DFT results

a-InGaZnO (In:Ga:Zn = 1:3:2), O atom (bonded to 2 Ga and 1 Zn; 3.66 Å from the defect) at an O vacancy holding one H (charge +1; as H on metal; the missing O was bonded to 1 In and 2 Ga; nearest metals Ga at 1.9 Å, Ga at 1.9 Å, In at 2.7 Å, Zn at 3.4 Å and In at 3.5 Å) by r2SCAN meta-GGA (remark: not checked against measurements; a learned potential made the glass; without the cell's charged background, about 0.2 eV higher per unit of positive charge; with the core hole its sign may differ) → initial-state O 1s binding-energy shift (relative to its element's mean in the defect-free film) 0.69 eV, initial-state O 1s binding-energy shift (relative to the same atom without the defect) 0.04 eV
cobalt (P6$_{3}$/mmc, No. 194), one hydrogen atom captured by a single vacancy, FM, H coordinated by 5 Co by PBEsol on rescaled RPBE geometries → binding energy of interstitial H to the vacancy (positive if they attract, without zero-point energy) 0.25 eV, binding energy of interstitial H to the vacancy (positive if they attract, with zero-point energy from RPBE) 0.27 eV
O at the asymmetric 33.6° grain boundary (-2 -13 5)/(-3 -3 2) (Σ33) in bcc Mo, lowest arrangement found, 5.73 solute atoms per nm² by DFT (PBEsol) (remark: not checked against measurements; a lower structure may exist) → segregation energy from its most stable site in bulk Mo (negative if bound) (mean per solute atom) -2.71 eV
first intermediate in the aqueous cleavage of the Si-N bond of SiF3-N(SiH3)2 (a cluster model of silicon nitride) by HO2⁻ (keeping its O-O bond), 3 further explicit waters, etchant at 1 mol/L, associative path; at this point: adduct by ωB97M-V/SMD//B3LYP-D4 → Si-N Wiberg bond order (bond to the leaving group) 0.72, intrinsic atomic orbital charge on the central Si 1.94 e, intrinsic atomic orbital charge on the leaving N -1.33 e, Si-O Wiberg bond order (new bond) 0.63
a single Al adatom on one layer of pseudomorphic Al on Ru(0001) by r2SCAN+rVV10 (remark: this method missed its lab check on metal adatoms; the added element's arrangement is assumed) → adsorption energy from the free atom (negative if bound) -2.736 eV
InGaZnO$_{4}$ (amorphous), O atom (bonded to 1 In and 2 Ga; 3.13 Å from the defect) at an O vacancy (charge 0; the missing O was bonded to 3 In and 1 Zn; nearest metals In at 1.3 Å, In at 2.1 Å, Zn at 2.2 Å, In at 2.9 Å and Ga at 3.0 Å) by r2SCAN meta-GGA (remark: not checked against measurements; a learned potential made the glass; with the core hole its sign may differ) → initial-state O 1s binding-energy shift (relative to its element's mean in the defect-free film) 0.21 eV, initial-state O 1s binding-energy shift (relative to the same atom without the defect) 0.09 eV
H adatom on a bare MgO(100) slab, coverage of 0.71 nm⁻² by HSE06-D3//r2SCAN+rVV10 (remark: not checked against measurements) → adsorption energy (negative if bound) -0.62 eV, adsorption energy (against half a free H2 molecule) 1.64 eV
hydroxylated α-cristobalite SiO$_{2}$(101) (single silanols, 4.9 OH/nm²), Si atom (in a molecule with no bond to the surface; bonded to 3 O and C) of intact adsorbed (3-aminopropyl)triethoxysilane, surface coverage 0.61 nm⁻² by r2SCAN on r2SCAN+rVV10 geometries → Bader charge of Si (ground state) 3.09 e, Bader charge of Si (with the core hole, counting its charge) 2.94 e, adsorbate's gain of Bader electrons with the core hole (which overstates the charge transfer) 0.05
beta-gallium oxide (C2/m, No. 12), vacancy-assisted diffusion of substitutional N on O sites, path: the lowest for long-range travel along one line, charge +1 by r2SCAN meta-GGA (remark: a rival form or path lies close; not checked against measurements) → migration barrier at a hydrostatic volume change of -1.5% 2.341 eV, migration barrier at a hydrostatic volume change of +1.5% 2.345 eV, migration barrier at -2% biaxial strain in the (001) plane 2.299 eV, migration barrier at +2% biaxial strain in the (001) plane 2.355 eV, migration barrier at -1% strain under uniaxial stress along [100] 2.396 eV, migration barrier at +1% strain under uniaxial stress along [100] 2.301 eV
aqueous-phase oxidation by the HO$_{2}$⁻ anion of the Si–H bond in SiGe modeled as a Si(GeH$_{3}$)(SiH$_{3}$)$_{2}$–H cluster, stepwise oxidation mechanism, 3 additional explicit waters, etchant concentration 1 mol/L by ωB97M-V/SMD//B3LYP-D4 (remark: this method missed its lab check; probably too high, as this functional overestimates saddles with a long O-O bond) → gas-phase electronic part of the Gibbs energy barrier at 25 °C -40.1 kJ/mol, continuum solvation part of the Gibbs energy barrier at 25 °C 85.4 kJ/mol, zero-point part of the Gibbs energy barrier at 25 °C -1.7 kJ/mol, thermal enthalpy part of the Gibbs energy barrier at 25 °C 3.1 kJ/mol, entropic (-TΔS) part of the Gibbs energy barrier at 25 °C 47.4 kJ/mol
silicon nitride (P6$_{3}$/m, No. 176), structure type: β-Si$_{3}$N$_{4}$, biaxial loading, ε$_{xx}$ = ε$_{yy}$ > 0, σ$_{zz}$ = 0, z ⊥ (11-20) by r2SCAN meta-GGA (remark: past the peak, where the crystal may have given way; past the first instability in r2SCAN) → strain energy (at 21% biaxial strain) 938.6 meV/atom
fragmentation pathway [GeFCl$_{3}$]⁺ → GeFCl$_{2}$ + [Cl]⁺ (gas phase) by ωB97M-V//ωB97X-D3(BJ) (remark: not checked against measurements) → dissociation energy at 0 K 5.16 eV
P4mm PbTiO$_{3}$(001) slab between two SrO-terminated SrRuO$_{3}$(001) electrodes held at the same potential, 17 cation planes thick, ending in TiO2, cubic perovskite SrRuO3 strained to fit the film, abrupt single-domain model, with Al in place of all the outermost cations at its top interface, polarized toward the top interface by LDA on r2SCAN+rVV10 geometries (remark: not checked against measurements; carriers spilled into the film in r2SCAN+rVV10, so barriers and fields reflect a pinned band edge, not the interface; sensitive to spin in the reference capacitor; carriers spilled into the film in r2SCAN+rVV10, so barriers and fields reflect a pinned band edge, not the interface in the reference capacitor) → shift of the top interface's electron barrier from the stoichiometric interface's 0.87 eV
beta-silicon carbide, Cl incorporated on the C sublattice, charge state +1, free-carrier scattering neglected, defect concentration 1 × 10²⁰ cm⁻³ by r2SCAN + T-matrix and Boltzmann transport (remark: this method missed its lab check on dopants that give free carriers) → mean phonon-defect scattering rate from the mass change alone (2 THz) 0.048 ns⁻¹, mean phonon-defect scattering rate from the mass change alone (3 THz) 0.27 ns⁻¹, mean phonon-defect scattering rate from the mass change alone (4 THz) 1.0 ns⁻¹, mean phonon-defect scattering rate from the mass change alone (6 THz) 8.7 ns⁻¹, mean phonon-defect scattering rate from the mass change alone (8 THz) 44 ns⁻¹, mean phonon-defect scattering rate from the mass change alone (12 THz) 22 ns⁻¹
diamond (carbon), substitutional Cu dopant, total magnetic moment 2 μB for q = +1 and 3 μB for q = 0 by HSE06 hybrid DFT (remark: the spin is unsure) → transition level above valence band (+1/0) 0.83 eV, transition level below conduction band (+1/0) 4.46 eV
gas-phase ion-pair formation e⁻ + IrCp(SMe2) → IrCp⁻ + Me2S⁺ + e⁻ by r2SCAN-D4//ωB97X-D3(BJ) (remark: not checked against measurements; a ground state's spin is unsure) → thermochemical threshold energy at 0 K 9.45 eV
Cl on O's site in amorphous In-Zn oxide (In:Zn = 5:1), at an O site originally bonded to In at 2.04 Å, In at 2.07 Å, In at 2.11 Å, Fermi level at the conduction band minimum, against ½Cl2 and ½O2 by HSE06 (relaxed in HSE06) (remark: a learned potential made the glass; not checked against measurements; one site in one model) → formation energy (charge +1) 1.05 eV, formation energy (charge -1) 4.47 eV
loss of one N(CH$_{3}$)$_{2}$ ligand from Al(N(CH$_{3}$)$_{2}$)2Br* to form Al(N(CH$_{3}$)$_{2}$)Br* and N(CH$_{3}$)$_{2}$* on aluminum-terminated Al$_{3}$Ta(110) by rev-vdW-DF2 (remark: this method puts whole depositions too far uphill) → reaction energy (each species adsorbed separately) 0.36 eV
SiHMe3 adsorbed on fluorinated monoclinic HfO2(-111), with 18.3 F per nm², molecular adsorption, coverage 0.76 nm⁻² by r2SCAN+rVV10 (remark: the surface is metastable, as it has a lower form; a bond of the surface opens) → net Bader charge on the adsorbate 0.14 e, vacuum level shift on adsorption -0.59 eV
the reaction IrCl(CO)3* + Si(CH3)3* → Ir(CO)3* + SiCl(CH3)3* on Ir(111) by optB88-vdW//rev-vdW-DF2 (remark: this method puts whole depositions too far uphill) → reaction energy (each species adsorbed separately) 0.47 eV
Ge(110), with one H on each top Ge atom, etch step (*Ge)(*GeH)2GeH + H2O(g) → (*Ge)(*GeH)2Ge(OH) + H2(g) (H2O replacing H), 1.36 nm² cell by HSE06-D3(BJ)//r2SCAN+rVV10 (remark: not checked against measurements) → adsorption energy before reaction (negative if bound) -0.13 eV, reaction energy (from the separated reactants to the separated products) 0.08 eV, reaction energy (from the separated reactants to the adsorbed products, before desorption) 0.02 eV, desorption energy of the gaseous product 0.07 eV
the aqueous cleavage of the Si-O bond of SiF-O at a corner of the cube Si8O12, whose other corners bear H (a cluster model of SiO2) by H3PO4, 3 further explicit waters, etchant at 1 mol/L, associative path by ωB97M-V/C-PCM//B3LYP-D4 (remark: this method missed its lab check; the change with temperature is unreliable) → log10 of the Eyring rate per bond in s⁻¹ (80 °C, 1 mol/L of etchant) -1.5, log10 of the Eyring rate per bond in s⁻¹ (160 °C, 1 mol/L of etchant) -0.9
the reaction Ru(Me-amd)(CO)2* → Ru(CO)2* + Me-amd* on Al-terminated RuAl(100), Me-amd: N,N'-dimethylacetamidinate by harmonic transition-state theory on optB88-vdW//rev-vdW-DF2 (remark: the same calculation in rev-vdW-DF2 missed its lab check on barriers; no saddle, as the path falls straight to the products) → log10 of the forward rate constant in s⁻¹ (200 °C) 13.0, log10 of the forward rate constant in s⁻¹ (300 °C) 13.1, log10 of the forward rate constant in s⁻¹ (400 °C) 13.1, log10 of the backward rate constant in s⁻¹ (300 °C, per site at unit coverages) 3.9
aqueous [BiCl2(OH)(H2O)2], distorted square pyramidal, singlet by B3LYP-D4/C-PCM with no outer waters → highest harmonic wavenumber 3824 cm-1
amorphous In-Ga-Zn oxide (In:Ga:Zn = 2:1:2), Ga atom (bonded to 5 O; 3.41 Å from the defect) at interstitial H (charge -1; as H on metal; nearest metals Zn at 1.8 Å, In at 1.9 Å, Zn at 2.4 Å, In at 3.3 Å and Zn at 3.4 Å) by LAK on r2SCAN geometries (remark: such values missed their lab check; a learned potential made the glass; usually not the lowest form at this charge) → quadrupole coupling C_Q of ⁷¹Ga 15.1 MHz
a-Al$_{2}$O$_{3}$ with a surface OH coverage of 7.2 per nm², reaction C2H3O2* + H* → AcOH at a full inhibitor layer of acetic acid (bound by AcOH + OH* → C2H3O2* + H2O; 5.4 per nm²), 1.11 nm² supercell by transition-state theory on r2SCAN+rVV10 (remark: this method missed its lab check on layers' densities and losses; an unconfirmed saddle; one patch of a glass that a learned potential made; other bonds change too; the loss may only thin the layer; the slab has a lower form; with estimated vibrations) → log10 of the net rate per site in s⁻¹, ignoring competing reactions (150 °C) -8.0, log10 of the net rate per site in s⁻¹, ignoring competing reactions (250 °C) -3.9, log10 of the net rate per site in s⁻¹, ignoring competing reactions (350 °C) -1.1, log10 of the net rate per site in s⁻¹, ignoring competing reactions (450 °C) 0.9
aqueous conversion of [TeCl(OH)3(H2O)2] (distorted octahedral, singlet) to [TeCl(OH)3] (seesaw, singlet), atom balance closed with H2O(liq) by ωB97M-V/SMD//B3LYP-D4 with no outer waters (remark: not checked against measurements) → standard Gibbs energy change at 25 °C -17.4 kJ/mol
BH(ads) on Rh(211), surface cell area 1.07 nm² by r2SCAN+rVV10//rev-vdW-DF2 (remark: lies above a mixture of thinner and denser layers in rev-vdW-DF2; the slab's lower magnetic state isn't used) → mean formation energy per adsorbate (15.0 per nm², against BH3(g) and H2(g)) -1.99 eV
Ti$_{2}$Rh (I4/mmm, No. 139), structure optimized with r2SCAN by HSE06 hybrid DFT → product ρλ of resistivity and mean free path (constant mean free path, along a) 13.1 ×10⁻¹⁶ Ω m², product ρλ of resistivity and mean free path (constant mean free path, along c) 25.0 ×10⁻¹⁶ Ω m², product ρλ of resistivity and mean free path (constant mean free path, from the conductivity's mean over directions) 15.6 ×10⁻¹⁶ Ω m²
Al$_{2}$O$_{3}$ on the As-terminated In$_{0.5}$Ga$_{0.5}$As(001) surface, As atom (bonded to 1 As at 2.55 Å, 1 Ga at 2.59 Å and 1 In at 2.76 Å; 0.0 Å from the defect's centre; 0.9 Å into the In0.5Ga0.5As from the interface) at an As dangling bond (backed by one Al, one Ga and one In) (charge +1; 0.9 Å into the In0.5Ga0.5As from the interface) in a stack by r2SCAN ΔSCF on HSE06 geometries (remark: atoms' shifts narrowly missed their lab check; one small model of the interface; the alloy is an ordered stand-in; atoms move off their sites; the defect has rebonded away from its first site) → core-level As 3d binding-energy shift (relative to the mean line inside the In0.5Ga0.5As without the defect) 0.78 eV
Cl substituting for S in an isolated 2H-MoS$_{2}$ monolayer biaxially stretched by 2% by dielectric-dependent range-separated hybrid r2SCAN (remark: a charge is only barely stable; such values missed their lab check) → transition level above valence band (0/-1) 2.16 eV, transition level below conduction band (0/-1) 0.08 eV, transition level relative to the vacuum level (0/-1) -4.35 eV
Si2H6 adsorbed on Si-terminated tetragonal MoSi2(112) precovered with 4.0 N(CH3)2 per nm², surface cell area 1.24 nm² by rev-vdW-DF2 → longest Si-H bond length within the adsorbate 1.50 Å, Si-Si bond length within the adsorbate 2.35 Å